DFT results

Pb$_4$SO$_3$, free-standing 2D crystal by LAK (remark: doubtful: it includes the strain energy of another functional's geometry) -> energy of mixing from PbO and PbS as such sheets 141.7 meV/atom